compound & symmetry & case & functional & remark & maximum zone-center phonon frequency (no LO-TO splitting) [cm-1] \\
\hline
In$_3$Al$_2$P$_2$Sb$_3$ & R3m, rhombohedral & - & SevenNet-0 (machine-learned potential) & without LO-TO splitting & 414 \\
Ta2CN & P3m1 & -3% biaxial strain in the (0001) plane & DFT-r2SCAN & without LO-TO splitting & 710 \\
TiMoN & P4/nmm & - & PET-OMat-S (machine-learned potential) & without LO-TO splitting & 614 \\
BaPbBO$_3$Br & P3, trigonal & (0001)-plane biaxial strain: -1.2% & DFT-r2SCAN & without LO-TO splitting & 1230 \\
AuCoS$_2$ & R-3m, rhombohedral & - & SevenNet-l3i5 (machine-learned potential) & without LO-TO splitting & 451 \\
InGaTe$_3$ & Cmc2$_1$, orthorhombic & +4.5% [100] uniaxial strain & rVV10 & without LO-TO splitting & 210 \\
ordered GaP$_{0.5}$Sb$_{0.5}$ & R3m, rhombohedral & (0001)-plane biaxial strain: +2.4% & DFT-r2SCAN & without LO-TO splitting & 350 \\
BeZn$_2$STe$_2$ & P6$_3$mc, hexagonal & (11-20)-plane biaxial strain: +3% & DFT-HSE06 & without LO-TO splitting & 556 \\
In2Sb & P63/mmc & on the lattice of In2Bi & MACE-MPA-0 (machine-learned potential) & without LO-TO splitting & 87 \\
Cu2MgSiS4 & I-42m & - & DFT-PBEsol & without LO-TO splitting & 499 \\
LaEr$_2$In$_3$ & P4/mmm, tetragonal & - & PET-OMat-S (machine-learned potential) & without LO-TO splitting & 120 \\
La$_2$FeAlO$_6$ & I4/m, tetragonal & (001)-plane biaxial strain: +3% & DFT-r2SCAN & not the ground state; without LO-TO splitting & 726 \\